Computed values

With DFT-r2SCAN, we obtain for LiCuZnSnS2Se2 in P1 a mean atomic volume of 22.0 Å³ per atom.
With HSE12s, we obtain for NbMo2In9 in Fmmm a net magnetic moment μ of 0.18 μ_B/atom.
With AM05, we obtain for La2Al2SeS3 in Pm a directionally averaged hole effective mass (harmonic mean) of 0.718 mₑ.
Calculations on Ti3TaGa2N2 in P3m1 with DFT-HSE06 (remark: without LO-TO splitting) yield a maximum zone-center phonon frequency (no LO-TO splitting) of 607 cm^-1.
Calculations on Zr2O in P-3m1 with HISS yield a lowest optical-branch frequency at the BZ center (negative for an imaginary mode) of 136.0 cm^-1.
With DFT-PBEsol, we obtain for Sc4HfZrCo6 in I4/mmm a net magnetic moment μ of 0.19 μ_B/atom.
Calculations on CdGeBi2 in I-42d with DFT-PBEsol yield a mean atomic volume of 34.2 Å³ per atom.
With DFT-PBEsol, we obtain for RbCd2BO3Cl2 in R32 a bulk modulus B_0 of 23 GPa.